r²SCAN shifted to the HSE06 gap gives Na2CaP4O12 (space group P4/nbm) a refractive index at 589 nm (across c) of 1.59 and a refractive index at 589 nm (along c) of 1.60.